Computed values

formula  space group  method  result
La2AcNi6B6C3  I4/mmm  r²SCAN  theoretical density 7.45 g/cm^3; formation energy ΔE_cp relative to the most competing phases 33 meV/atom; E_coh 5.94 eV/atom; electronic DOS g(E_F) 0.35 per eV per atom
RaGe3  R-3m  r2SCAN+rVV10  theoretical density 6.69 g/cm^3; formation energy ΔE_cp relative to the most competing phases 99 meV/atom; E_coh 3.79 eV/atom; electronic DOS g(E_F) 0.08 per eV per atom
cubic double perovskite strontium aluminum tantalate  -  r²SCAN  theoretical density 6.74 g/cm^3; formation energy ΔE_cp relative to the most competing phases -55 meV/atom; E_coh 6.59 eV/atom
lutetium tungsten oxide (Lu2WO6)  P321  r²SCAN  theoretical density 8.95 g/cm^3; formation energy ΔE_cp relative to the most competing phases 26 meV/atom; E_coh 6.96 eV/atom
Ag14ZnSn intermetallic  Amm2  r²SCAN  theoretical density 10.04 g/cm^3; formation energy ΔE_cp relative to the most competing phases 23 meV/atom; E_coh 2.78 eV/atom; electronic DOS g(E_F) 0.29 per eV per atom
NaAlGeTe4  I-4  r2SCAN+rVV10  theoretical density 4.35 g/cm^3; formation energy ΔE_cp relative to the most competing phases 46 meV/atom; E_coh 3.16 eV/atom
copper palladium vanadium oxide (CuPdVO6)  P42nm  r²SCAN  theoretical density 5.87 g/cm^3; formation energy ΔE_cp relative to the most competing phases 105 meV/atom; E_coh 4.50 eV/atom
strontium hafnium titanium oxide (Sr2HfTiO6)  Pc  r²SCAN  theoretical density 6.43 g/cm^3; formation energy ΔE_cp relative to the most competing phases 11 meV/atom; E_coh 6.71 eV/atom
NbGeB  Cmcm  r²SCAN  theoretical density 7.77 g/cm^3; E_coh 5.94 eV/atom; electronic DOS g(E_F) 0.155 per eV per atom
Ca16Hf15TeO48  P-1  PBEsol  theoretical density 6.93 g/cm^3; formation energy ΔE_cp relative to the most competing phases 15 meV/atom
Cs2Hf15Al3Bi6  P-3m1  r2SCAN+rVV10  theoretical density 10.60 g/cm^3; formation energy ΔE_cp relative to the most competing phases 46 meV/atom; E_coh 5.24 eV/atom; electronic DOS g(E_F) 0.68 per eV per atom
Sc3B2CHF  P3m1  r²SCAN  theoretical density 3.55 g/cm^3; formation energy ΔE_cp relative to the most competing phases 103 meV/atom; E_coh 5.72 eV/atom; electronic DOS g(E_F) 0.16 per eV per atom
magnesium scandium aluminum oxide (Mg2ScAlO5)  Cmcm  r²SCAN  theoretical density 3.92 g/cm^3; formation energy ΔE_cp relative to the most competing phases 43 meV/atom; E_coh 6.09 eV/atom
Zr2W3Si  P63/mmc  r²SCAN  theoretical density 11.94 g/cm^3; formation energy ΔE_cp relative to the most competing phases 127 meV/atom; E_coh 6.95 eV/atom; electronic DOS g(E_F) 0.76 per eV per atom
NiPt4Ga2 intermetallic  Ibam  r²SCAN  theoretical density 15.99 g/cm^3; E_coh 5.16 eV/atom; electronic DOS g(E_F) 0.419 per eV per atom
GeSb7Te4  P-3m1  r2SCAN+rVV10  theoretical density 6.75 g/cm^3; formation energy ΔE_cp relative to the most competing phases 90 meV/atom; E_coh 2.79 eV/atom; electronic DOS g(E_F) 0.55 per eV per atom